Simulation summary

PBEsol ΔSCF on r2SCAN+rVV10 geometries gives a C atom (in C2H6In; bonded to 3 H and In; one of 2 alike) of reacted InMe3 (split into C2H6In (on O) and CH3 (on Si)) on dehydrated amorphous SiO₂ with strained, exposed Si sites and 1.4 free OH/nm² (θ = 0.69 nm⁻²) (remark: not checked against measurements; one small patch, and a learned potential made the glass; the surface is metastable, as it has a lower form; other products may be lower) a core-level C 1s binding-energy shift (relative to C bonded to 3 H and In in gaseous InMe3) of 0.29 eV.